Crystal  Space group  Case  Theory  Remark  Result  measured
La4RhO7  C2/m, No. 12  neutral La self-interstitial, relative to the pure elements, supercell of 36 atoms  r2SCAN meta-GGA  -  E_form -1.69 eV  -
Y2CuGa  Fm-3m  (110) surface, 7.4 Å film  HSE06 hybrid DFT  -  calculated band gap 0.00 eV  -
TlPtAsO6  P312  (11-20) surface, 10.2 Å film  DFT-LDA  -  CBM depth below vacuum 6.90 eV  -
V2CrGaO6  R3, No. 146  -  r2SCAN+rVV10  -  maximum site-projected spin moment 2.437 Bohr magnetons  -
V3PtN  C2/m  -  vdW-DF-C09  doubtful: it includes the strain energy of another functional's geometry  formation enthalpy -0.95 eV per atom  -
HfZr3O8  P-4m2, No. 115  -  r2SCAN meta-GGA  -  lattice parameter along the a axis 3.592 Å; c 10.43 Å  -
CoPt2  I41/amd  -  DFT (PBEsol)  -  volume per atom 13.7 A^3/atom  -
TiMoPd6  Pmm2  neutral Pd vacancy (site 3 of 4), 32-atom cell  r2SCAN meta-GGA  -  electronic density of states near the Fermi level (within about 0.4 eV) 0.654 states/eV per atom  -
TaPt  Pmma  (100) surface, 16.1 Å film  v2-sregTM  -  calculated band gap 0.00 eV  bulk TaPt (phase not stated): band gap = 0 eV (a metal, no gap)
VMoP2  P-3m1, No. 164  (10-10)-oriented surface, 10.9 Å thin film  LDA (VWN)  -  electronic density of states near the Fermi level (within about 0.2 eV) 0.668 states/eV per atom  -
Cs2In2As2S  -  (110)-oriented film, slab thickness of about 12 Å, indexed in the ordered cell, Cs atoms nearest the surface replaced with Tl  DFT (PBEsol)  -  E_vac − E_VBM 4.81 eV  -
ZrPd2In  -  (110)-oriented film, ~9 Å thick, outermost In replaced by Cd  HSE06 hybrid DFT  -  work function 3.96 eV  -